Simulation summary

Task: estimate the rev-vdW-DF2 on r2SCAN+rVV10 geometries result for one H2 molecule in ordinary-density a-SiO$_2$ constructed with a bond-switching algorithm (at one supercell's bottleneck, ringed by 8 Si and 8 O atoms and centred 2.12 Å from the nearest atom of the empty host, with a closest H–O contact of 2.41 Å) (remark: the same calculation in r2SCAN+rVV10 missed its lab check on average over such films; the glass is a bond-switching model).
Answer: permeation energy barrier ΔE$_{perm}$ (top of the easiest pathway through the glass, with the free gas as zero) 0.33 eV and percolation barrier for diffusion through the glass, measured from the deepest site 0.43 eV

Task: estimate the PBEsol on r2SCAN+rVV10 geometries result for a zero-bias MIM junction of FE Hf$_{0.5}$Zr$_{0.5}$O$_2$(001) (Pca2_1) with Mo(110) on both sides (8 cation planes thick, ordered alloy, bcc Mo strained to fit the film, abrupt single-domain model, polarization counted from cubic fluorite, with Y in place of all the outermost cations and 1/2 O removed for each outermost cation at its top interface, at the top electrode) (remark: the same calculation in r2SCAN+rVV10 missed its lab check; includes any change in the interface's bonding).
Answer: ferroelectric modulation of the electron barrier height (polarisation away from minus towards the electrode) 1.98 eV

Task: estimate the PBEsol + Boltzmann transport with a constant mean free path result for NbSiAs [P4/nmm] (at the r2SCAN equilibrium geometry) (remark: the same calculation in r2SCAN missed its lab check; the mean Hall coefficient's sign depends on the scattering that is assumed).
Answer: low-field ordinary Hall constant at 295 K for a field applied along the a direction (positive if hole-like) -2.71 ×10⁻¹⁰ m³/C, R$_H$ (ordinary, B → 0, B ∥ c, T = 295 K, negative if electron-like) 21.5 ×10⁻¹⁰ m³/C and direction-averaged initial slope dρ_H/dB of the ordinary Hall resistivity at 295 K (negative if electron-like) 5.35 ×10⁻¹⁰ m³/C

Task: estimate the DFT (r2SCAN) result for an O atom (bonded to 1 In, 1 Ga and 2 Zn; 2.74 Å from the defect) at an O vacancy (charge 0; the missing O was bonded to 1 Ga and 2 Zn; nearest metals Ga at 1.5 Å, Zn at 1.7 Å, Zn at 1.9 Å, Ga at 2.7 Å and Ga at 2.7 Å) in a-InGaZnO$_4$ (cooling rate 270 K/ps) (remark: not checked against measurements; a learned potential made the glass; includes a lasting rearrangement of the glass; with the core hole its sign may differ).
Answer: initial-state O 1s core-level binding energy shift relative to the O average in the defect-free film 0.18 eV and initial-state O 1s core-level shift (CLS) from the same atom's binding energy in the pristine structure 0.07 eV

Q: What does r2SCAN+rVV10//rev-vdW-DF2 give for the reaction Al(N(CH3)2)Cl2* → AlCl2* + N(CH3)2* on Al-terminated θ-CuAl2(001) (remark: this method puts whole depositions too far uphill)?
A: The energy change of the surface reaction, each species adsorbed on its own is 0.51 eV.

Q: What does r2SCAN with semicore states give for a Zn atom (bonded to 4 O at 1.95 to 2.09 Å) in amorphous oxide of In and Zn in the atomic ratio 1:3 (defect-free quenched configuration #1) (remark: such values missed their lab check; a learned potential made the glass)?
A: The ⁶⁷Zn quadrupole coupling C_Q (eQV_zz/h) is 23.0 MHz.

Q: What does scalar-relativistic LDA give for an isolated F⁰–Cd⁰ atom pair (lowest-energy state found, zero impact parameter, as a function of c.m. collision energy) (remark: not checked against measurements)?
A: The apsis of the collision at 1 eV is 1.510 Å, the apsis of the collision at 3 eV is 1.451 Å, the apsis of the collision at 10 eV is 1.324 Å, the apsis of the collision at 30 eV is 1.148 Å, the apsis of the collision at 100 eV is 0.907 Å and the apsis of the collision at 300 eV is 0.684 Å.

Task: estimate the DFT-LDA result for a (001) superlattice of perovskite SrTiO3 and LaAlO3 (3 and 1 cation planes in turn, stress-free, space group P4bm, pseudocubic axes a ≤ b) (remark: the same calculation in PBEsol on the r2SCAN+rVV10 structure missed its lab check).
Answer: aa component of the electronic dielectric tensor 5.83, b-axis optical permittivity 5.83 and high-frequency dielectric constant along c 5.58

Task: estimate the HSE06 on r2SCAN geometries result for an O atom (bonded to 2 In and 1 Zn; to 2 In and 2 Zn without the defect; 3.88 Å from the defect) at interstitial H (charge -1; as a hydroxyl; nearest metals Ga at 2.4 Å, Zn at 2.5 Å, Zn at 2.5 Å, In at 2.5 Å and Zn at 2.6 Å) in amorphous In-Ga-Zn oxide (In:Ga:Zn = 2:1:3) (remark: such values missed their lab check; a learned potential made the glass; it may ionize in a larger cell; metals trap two of the electrons, and in HSE06 such forms are almost never as stable as charge +1; includes a lasting rearrangement of the glass; the sign means little, as η is near 1).
Answer: C_Q (e²qQ/h) of ¹⁷O -3.60 MHz

Task: estimate the PBEsol ΔSCF on r2SCAN+rVV10 geometries result for an In atom (bonded to 3 Cl, and to 3 O of the surface) of intact adsorbed InCl3 on amorphous Al$_2$O$_3$ bearing 7.2 OH groups per square nanometer (adsorption density 0.90 nm⁻²) (remark: not checked against measurements; one small patch, and a learned potential made the glass; the surface is metastable, as it has a lower form; a bond of the surface opens).
Answer: indium 3d5/2 core-electron binding energy shift (ΔCEBE) from In bonded to 3 Cl in gaseous InCl$_3$ -2.93 eV

Q: What does HSE06 (relaxed in HSE06) give for H_i in a-Ga-Zn-O (Ga:Zn = 1:1) (site-averaged) (remark: a learned potential made the glass; probably too shallow; leaves out levels buried in the valence band, so may be too shallow)?
A: The occupied Kohn-Sham level of H relative to the CBM, charge state -1 is -2.43 eV.

Task: estimate the optB88-vdW//rev-vdW-DF2 result for the dissociation of adsorbed CH$_2$NH$_2$ into adsorbed CH$_2$NH and H on Co(0001) (remark: the same calculation in rev-vdW-DF2 missed its lab check).
Answer: E$_a$ from the adsorbed reactant 1.10 eV